DFT results

Q: What does DFT-LDA give for tetragonal USiSe (space group I4/mmm)?
A: The DOS within ~0.2 eV of EF is 1.651 states/eV per atom, the DOS spin polarization near EF is 63.14 % and the maximum spin magnetic moment on a single atom is 1.318 μ_B.

Experimentally, Nb5Ga3 (I4/mcm) has a = 10.32, c = 5.06 Å (W5Si3 type).
Task: estimate the r2SCAN meta-GGA result for Nb5Ga3 (space group I4/mcm).
Answer: a 10.31 Å, c 5.062 Å, mass per unit volume 8.313 g/cc, nearest-neighbor distance averaged over all atoms 2.673 Å and shortest interatomic contact 2.531 Å

Task: estimate the LDA+SOC result for tetragonal ordered Cs0.5K1.5In3 (space group I4mm).
Answer: calculated band gap 0.00 eV

Task: estimate the DFT (PBEsol) result for the tetragonal Pt2FeTi (1 0 0) surface (space group I4/mmm) (3.8 Å thick film) (remark: doubtful).
Answer: surface energy γ 2.58 J m⁻²

Task: estimate the r2SCAN meta-GGA result for the (010) surface of Pt3Ni4 (space group Immm) (3.6 Å film).
Answer: work function Φ 5.09 eV

Q: What does DFT (PBEsol) give for the monoclinic AuScCaTe3 (1 1 0) surface (space group P21/m) (10.9 Å thick film)?
A: The ionization potential (IP) is 4.51 eV.

Q: What does HSE06 hybrid DFT give for the trigonal MoW2SiC4 (11-20) surface (space group P3m1) (4.7 Å thick film)?
A: The calculated band gap is 0.48 eV.

Q: What does rev-vdW-DF2 give for the trigonal VNb2TaC2 (11-20) surface (space group P3m1) (6.1 Å thick film) (remark: doubtful: it includes the strain energy of another functional's geometry)?
A: The surface energy γ is 3.46 J m⁻².

Task: estimate the DFT (PBEsol) result for the orthorhombic Ti2NiO5 (0 0 1) surface (space group Cmcm) (9.8 Å thick film).
Answer: surface energy γ 1.30 J m⁻²

Q: What does TASK give for a neutral Sb vacancy defect (Vac_Sb) in cubic CrSbSe (space group P213) (calculated in a cell of 24 atoms)?
A: The total magnetization of the cell is 25 μ_B and the maximum spin magnetic moment on a single atom is 3.733 μ_B.

Q: What does r2SCAN meta-GGA give for the neutral vanadium self-interstitial in rhombohedral VMn3Ag3Se8 (space group R-3m) (30-atom supercell, referenced to the pure elements)?
A: The defect formation enthalpy ΔHf is -1.42 eV.

Task: estimate the DFT-LDA result for Sn on the Si site (Sn_Si) in monoclinic Fe2Y2CSi2 (space group C2/m) (1/8 substitution).
Answer: DOS within ~0.4 eV of EF 0.506 states/eV per atom

Q: What does r2SCAN meta-GGA give for I substituting for Se in Mo2SSeTe2 (space group P1) (1 in 6) (remark: doubtful: it includes the strain energy of another functional's geometry)?
A: The ΔE_sub is 1.78 eV.

Task: estimate the HISS result for a neutral Sn vacancy defect (Vac_Sn) (site 1 of 3) in triclinic Sn3TiS5Se3 (space group P1) (calculated in a cell of 24 atoms) (remark: doubtful: the average over energy may be far from the value at the Fermi level itself, and can even change the other way).
Answer: DOS within ~0.4 eV of EF 0.051 states/eV per atom

Q: What does HSE06 hybrid DFT give for the tetragonal RhBa2 (1 1 0) surface (space group P42/mnm) (10.1 Å thick film)?
A: The DOS within ~0.2 eV of EF is 0.925 states/eV per atom.

Q: What does r2SCAN meta-GGA give for Mo substituting for Zn in ZnTe (space group F-43m) (1 in 16)?
A: The ΔE_sub is 3.61 eV.

Task: estimate the r2SCAN meta-GGA result for monoclinic Al2CuZr (space group C2/m).
Answer: DOS within ~0.4 eV of EF 0.293 states/eV per atom

Experiment gives MgSiO3 (enstatite, Pbca) a band gap of 8.8 eV (300 K, normal-incidence specular reflectance).
Q: What does SCAN+rVV10 give for MgSiO3 post-perovskite (space group Cmcm)?
A: The calculated max. energy gap near EF is 5.971 eV and the calculated E_LUMO − E_HOMO is 5.971 eV.

Q: What does PET-OMat-S (machine-learned potential) give for a neutral Mg vacancy defect (Vac_Mg) (next to 10 Mg and 2 Si) in hexagonal ZnMg14Si (space group P-6m2) (32-atom supercell, referenced to the pure elements)?
A: The defect formation enthalpy ΔHf is 0.63 eV.

Task: estimate the DFT (PBEsol) result for tetragonal Al2ScSi (space group I-4m2) (remark: without LO-TO splitting).
Answer: highest-frequency Γ mode without LO–TO splitting 362 cm⁻¹

Q: What does PBEsol+DMFT give for tetragonal Pt3Fe (space group P4/mmm)?
A: The maximum PM-phase persistent d-shell moment is 2.915 μ_B and the largest instantaneous d-electron local moment is 3.054 μ_B.

Q: What does HISS give for the tetragonal Ru3Ta5 (1 1 0) surface (space group P4/mmm) (4.5 Å thick film)?
A: The work function Φ is 4.44 eV.

Q: What does EV93 give for cubic Cu4PdSb (space group F-43m)?
A: The DOS within ~0.4 eV of EF is 0.419 states/eV per atom.

Q: What does HSE06 hybrid DFT give for the hexagonal NiTiSi (10-10) surface (space group P-62m) (5.2 Å thick film)?
A: The DOS within ~0.2 eV of EF is 0.495 states/eV per atom.

Task: estimate the HISS result for behoite (BeH2O2).
Answer: calculated max. energy gap near EF 8.559 eV and calculated E_LUMO − E_HOMO 8.559 eV

Task: estimate the DFT (PBEsol) result for a thin film exposing the (11-20) face of Al2SrH2 (about 14 Å thick, with fluorine in place of the outermost hydrogen).
Answer: work function Φ 3.59 eV

Q: What does r2SCAN meta-GGA give for rhombohedral Sn2CuZnO6 (space group R3)?
A: The average volume per atom is 11.4 Å3/atom.

Task: estimate the HSE06+D3 result for an ultrathin sheet of rhombohedral Te2As2S (space group R-3m) (2 layers thick).
Answer: calculated band gap 1.22 eV

Q: What does MACE-MPA-0+D3(BJ) (machine-learned potential) give for neutral antisite As on the Al sublattice (As_Al) (site 1 of 2) in trigonal Al2Ga2As3Sb (space group P3m1) (32-atom supercell, referenced to the pure elements)?
A: The defect formation enthalpy ΔHf is 1.77 eV.

Q: What does PET-OMAD-S (machine-learned potential) give for Zn3SSeTe (space group Imm2)?
A: The average volume per atom is 23.0 Å3/atom.

Task: estimate the HISS result for the tetragonal NbTi4CN4 (1 1 0) surface (space group I4/mmm) (8.5 Å thick film).
Answer: work function Φ 2.80 eV

Q: What does SOGGA11 give for Co on the Mo site (Co_Mo) in D019 Ir3Mo (doped with 25% cobalt)?
A: The DOS within ~0.4 eV of EF is 0.810 states/eV per atom, the DOS spin polarization near EF is -4.40 %, the total magnetization of the cell is 3.321 μ_B and the maximum spin magnetic moment on a single atom is 1.984 μ_B.